Calculated properties

r2SCAN run on Y3PO3 (C2/m) finished: low-frequency dielectric constant = 25.1